Simulation summary

PET-OMat-S (machine-learned potential) gives FeGaAl (space group I4mm) (under 2 GPa pressure) a volume per atom of 12.8 A^3/atom.
r²SCAN gives V2Se3 (space group R-3c) a volume per atom of 18.5 A^3/atom.
HSE gives Nb4Al3 (space group P6/mmm) a volume per atom of 16.5 A^3/atom.
r²SCAN predicts that Ti2NiPt (space group Pmm2) (under 2 GPa pressure) has a volume per atom of 14.3 A^3/atom.